Computed values

| Compound | Space group | Method | Workfunction [eV] |
|---|---|---|---|
| (100) tetragonal Hf$_{5}$FeSb$_{2}$ surface | I4/mcm | r²SCAN | 4.1 |
| (101) tetragonal W$_{2}$Si surface | I4/mcm | r²SCAN | 4.3 |